Simulation summary

r²SCAN gives N-decorated O vacancy near the interface of amorphous SiO₂ on amorphous InGaZnO₄ (0.8 Å into the amorphous InGaZnO4 from interface 1) (remark: one site in one model; one charge is only metastable; the glass itself may hold the carrier; includes a wider rearrangement of the stack; the same calculation in HSE06 missed its lab check) a transition level above valence band of amorphous InGaZnO4 (+3/+2) of 1.60 eV.

HISS predicts that interstitial H near the interface of amorphous Al2O3 on amorphous InGaZnO4 (0.5 Å into the amorphous InGaZnO4 from interface 1, bonded to 1 O at charge +1, bonded to 1 Ga + 1 Zn at charge -1) (remark: one site in one model; a metastable level in HSE06; the same calculation in HSE06 missed its lab check) has a transition level above valence band of amorphous InGaZnO4 (0/-1) of 2.40 eV.